Within rev-vdW-DF2, the reaction NiCl2* + Si* → NiCl* + SiCl* on Ni/Si-terminated NiSi(111) is found to have a dTS(Ni-Cl), breaking bond of 2.59 Å, a dTS(Cl-Si), forming bond of 2.42 Å, a magnitude of the imaginary frequency at the transition state in the rigid-slab approximation of 126 cm-1, a net Bader charge on the adsorbate in the activated complex of -1.00 e and a zero-point energy correction to the forward activation energy of -0.02 eV.
the reaction NiCl2* + SiCl3* → NiCl* + SiCl4* on Ni-terminated δ-Ni2Si(100) (axes b < a < c) was studied in rev-vdW-DF2 (remark: further bonds break past the saddle), where its dTS(Ni-Cl), breaking bond equals 3.55 Å, its dTS(Cl-Si), forming bond equals 2.69 Å, its magnitude of the imaginary frequency at the transition state in the rigid-slab approximation equals 171 cm-1, its net Bader charge on the adsorbate in the activated complex equals -1.16 e and its zero-point energy correction to the forward activation energy equals -0.03 eV.
Al(CH3CH(CH2)CH3)2* + NiCl2* → Al(CH3CH(CH2)CH3)2Cl* + NiCl* on the Al/Ni-terminated NiAl(110) surface was studied in rev-vdW-DF2 (remark: the saddle has no imaginary mode on a rigid slab), where its dTS(Ni-Cl), breaking bond equals 3.04 Å, its dTS(Al-Cl), forming bond equals 3.60 Å, its net Bader charge on the adsorbate in the activated complex equals -1.26 e and its zero-point energy correction to the forward activation energy equals 0.00 eV.
the reaction Ni(tmeda)Cl* → Ni(tmeda)* + Cl* on Si-terminated NiSi2(111) (tmeda: tetramethylethylenediamine) was studied in rev-vdW-DF2 (remark: the barrier may be far too high, as the path may not begin at the reactant's lowest pose), where its dTS(Ni-Cl), breaking bond equals 3.42 Å, its magnitude of the imaginary frequency at the transition state in the rigid-slab approximation equals 7 cm-1, its net Bader charge on the adsorbate in the activated complex equals -0.57 e and its zero-point energy correction to the forward activation energy equals -0.05 eV.